Q: What does PBE0-D3(BJ)//ωB97X-D3(BJ) give for the protonolysis reaction HfH3F(g) + H2(g) → HfH4(g) + HF(g) (remark: the same calculation in ωB97M-V missed its lab check on transition metals' reaction enthalpies)?
A: The reaction enthalpy at 298 K is 236.9 kJ/mol.

Q: What does PW6B95-D3(BJ)//ωB97X-D3(BJ) give for the gas-phase oxidative addition Mo(C6H6)(CO)2 + H2O → MoH(C6H6)(OH)(CO)2 (remark: the same calculation in ωB97M-V missed its lab check on transition metals' reaction enthalpies; the path may end in a higher isomer of the product)?
A: The reaction enthalpy at 298 K is -41.0 kJ/mol.

Q: What does PBE0-D3(BJ)//ωB97X-D3(BJ) give for the protonolysis reaction GeCl4(g) + H2O2(g) → GeCl3OOH(g) + HCl(g)?
A: The reaction enthalpy at 298 K is 35.1 kJ/mol.

Q: What does CCSD(T)//ωB97X-D3(BJ) give for the vapor-phase conversion of WF6 to W(CH3C(O)O)F5 by protonolysis with CH3C(O)OH (byproduct HF) (remark: the same calculation in ωB97M-V missed its lab check on transition metals' reaction enthalpies)?
A: The reaction enthalpy at 298 K is 29.3 kJ/mol.